Simulation summary

Crystal & Symmetry & Functional & Result \\
\hline
CaY2Cu4Ga2 & C2/m & r2SCAN & Ca 3d projected DOS at the Fermi level (states/eV per Ca atom) 0.40; Y 4d projected DOS at the Fermi level (states/eV per Y atom) 1.03; Cu 3d projected DOS at the Fermi level (states/eV per Cu atom) 0.10; Ga 4s projected DOS at the Fermi level (states/eV per Ga atom) 0.024; Ga 4p projected DOS at the Fermi level (states/eV per Ga atom) 0.49 \\
tetragonal Hf4AlGe & No. 124 & r2SCAN & Hf 5d projected DOS at the Fermi level (states/eV per Hf atom) 0.73; Al 3p projected DOS at the Fermi level (states/eV per Al atom) 0.32; Ge 4s projected DOS at the Fermi level (states/eV per Ge atom) 0.014; Ge 4p projected DOS at the Fermi level (states/eV per Ge atom) 0.15 \\